DFT results

CaCuAu3 (I4mm) was studied in r²SCAN, where its plasma energy ħω_p equals 4.75 eV, its v_F,rms equals 6.42 ×10⁵ m/s, its ρλ equals 16.7 ×10⁻¹⁶ Ω m², its minimum plasma frequency equals 4.45 eV, its maximum plasma frequency equals 4.90 eV and its ρ_0λ along the best axis equals 16.5 ×10⁻¹⁶ Ω m².

Within r²SCAN, NiTe (R3m) is found to have a plasma energy ħω_p of 3.61 eV, a v_F,rms of 4.19 ×10⁵ m/s, a ρλ of 17.4 ×10⁻¹⁶ Ω m², a minimum plasma frequency of 2.64 eV, a maximum plasma frequency of 5.03 eV and a ρ_0λ along the best axis of 10.2 ×10⁻¹⁶ Ω m².

Sr4CuAg3 (Pmm2) was studied in r²SCAN, where its plasma energy ħω_p equals 4.14 eV, its v_F,rms equals 5.73 ×10⁵ m/s, its ρλ equals 18.4 ×10⁻¹⁶ Ω m², its minimum plasma frequency equals 3.35 eV, its maximum plasma frequency equals 4.87 eV and its ρ_0λ along the best axis equals 14.1 ×10⁻¹⁶ Ω m².

GdMgPd (P-62m) was studied in r²SCAN, where its plasma energy ħω_p equals 3.30 eV, its v_F,rms equals 3.70 ×10⁵ m/s, its ρλ equals 18.5 ×10⁻¹⁶ Ω m², its minimum plasma frequency equals 2.81 eV, its maximum plasma frequency equals 4.12 eV and its ρ_0λ along the best axis equals 12.2 ×10⁻¹⁶ Ω m².

Within r²SCAN, PdGe13Si17P (P1) is found to have a plasma energy ħω_p of 1.54 eV, a v_F,rms of 3.67 ×10⁵ m/s, a ρλ of 81.9 ×10⁻¹⁶ Ω m², a minimum plasma frequency of 0.68 eV, a maximum plasma frequency of 2.42 eV and a ρ_0λ along the best axis of 35.2 ×10⁻¹⁶ Ω m².

Tc2Al (I4/mmm) was studied in r²SCAN, where its plasma energy ħω_p equals 4.96 eV, its v_F,rms equals 4.73 ×10⁵ m/s, its ρλ equals 10.7 ×10⁻¹⁶ Ω m², its minimum plasma frequency equals 4.39 eV, its maximum plasma frequency equals 5.21 eV and its ρ_0λ along the best axis equals 9.84 ×10⁻¹⁶ Ω m².

NiRu2Ga3 (Cmmm) was studied in r²SCAN, where its plasma energy ħω_p equals 4.73 eV, its v_F,rms equals 7.14 ×10⁵ m/s, its ρλ equals 16.2 ×10⁻¹⁶ Ω m², its minimum plasma frequency equals 4.08 eV, its maximum plasma frequency equals 5.27 eV and its ρ_0λ along the best axis equals 13.4 ×10⁻¹⁶ Ω m².

Hf4Mn2In5 (P2/m) was studied in r²SCAN, where its plasma energy ħω_p equals 3.27 eV, its v_F,rms equals 4.29 ×10⁵ m/s, its ρλ equals 21.6 ×10⁻¹⁶ Ω m², its minimum plasma frequency equals 2.21 eV, its maximum plasma frequency equals 4.59 eV and its ρ_0λ along the best axis equals 12.0 ×10⁻¹⁶ Ω m².

Within r²SCAN, Y2Pd5In (I4mm) is found to have a plasma energy ħω_p of 3.40 eV, a v_F,rms of 4.53 ×10⁵ m/s, a ρλ of 21.0 ×10⁻¹⁶ Ω m², a minimum plasma frequency of 3.32 eV, a maximum plasma frequency of 3.55 eV and a ρ_0λ along the best axis of 17.9 ×10⁻¹⁶ Ω m².

YMgRh2 (P4/mmm) was studied in r²SCAN, where its plasma energy ħω_p equals 5.23 eV, its v_F,rms equals 7.19 ×10⁵ m/s, its ρλ equals 13.8 ×10⁻¹⁶ Ω m², its minimum plasma frequency equals 4.88 eV, its maximum plasma frequency equals 5.87 eV and its ρ_0λ along the best axis equals 10.8 ×10⁻¹⁶ Ω m².

Within r²SCAN, Ca2PdCu3As4 (P-4m2) is found to have a plasma energy ħω_p of 4.20 eV, a v_F,rms of 5.74 ×10⁵ m/s, a ρλ of 17.8 ×10⁻¹⁶ Ω m², a minimum plasma frequency of 3.41 eV, a maximum plasma frequency of 4.54 eV and a ρ_0λ along the best axis of 15.9 ×10⁻¹⁶ Ω m².

Sr3MgIr8 (R3m) was studied in r²SCAN, where its plasma energy ħω_p equals 2.85 eV, its v_F,rms equals 2.83 ×10⁵ m/s, its ρλ equals 19.4 ×10⁻¹⁶ Ω m², its minimum plasma frequency equals 2.53 eV, its maximum plasma frequency equals 3.00 eV and its ρ_0λ along the best axis equals 18.1 ×10⁻¹⁶ Ω m².

Within r²SCAN, Ba2Pd2Sn (C2/c) is found to have a plasma energy ħω_p of 2.22 eV, a v_F,rms of 2.83 ×10⁵ m/s, a ρλ of 31.1 ×10⁻¹⁶ Ω m², a minimum plasma frequency of 1.71 eV, a maximum plasma frequency of 2.59 eV and a ρ_0λ along the best axis of 25.0 ×10⁻¹⁶ Ω m².

Co3PdAl4 (P4/mmm) was studied in r²SCAN, where its plasma energy ħω_p equals 4.15 eV, its v_F,rms equals 5.24 ×10⁵ m/s, its ρλ equals 16.4 ×10⁻¹⁶ Ω m², its minimum plasma frequency equals 3.84 eV, its maximum plasma frequency equals 4.29 eV and its ρ_0λ along the best axis equals 15.1 ×10⁻¹⁶ Ω m².

FePt8Zn2 (C2/m) was studied in r²SCAN, where its plasma energy ħω_p equals 3.43 eV, its v_F,rms equals 2.81 ×10⁵ m/s, its ρλ equals 14.5 ×10⁻¹⁶ Ω m², its minimum plasma frequency equals 3.33 eV, its maximum plasma frequency equals 3.54 eV and its ρ_0λ along the best axis equals 13.3 ×10⁻¹⁶ Ω m².

IrPt4Zn5 (P4/mmm) was studied in r²SCAN, where its plasma energy ħω_p equals 6.57 eV, its v_F,rms equals 9.13 ×10⁵ m/s, its ρλ equals 11.0 ×10⁻¹⁶ Ω m², its minimum plasma frequency equals 6.56 eV, its maximum plasma frequency equals 6.57 eV and its ρ_0λ along the best axis equals 10.9 ×10⁻¹⁶ Ω m².